Calculated properties

crystal  case  functional  remark  avg. NN bond length at the W atom [Å]  distance from W to its closest neighboring atom [Å]  d$_{max}$(W–NN) [Å]  displacement of the W atom from its ideal lattice site [Å]  spin magnetic moment per dopant atom [μ_B]  average nearest-neighbor distance of the replaced atom in the undoped crystal [Å]
W-doped anatase TiO$_{2}$ (I41/amd) with 6.25% of the Ti sites substituted (1.8×10²¹ cm⁻³)  periodic dopant array, charge state q = 0, cell fixed to the undoped r2SCAN lattice, local symmetry -42m  DFT (r2SCAN)  not checked against measurements  1.933  1.926  1.948  0.00  0.70  1.951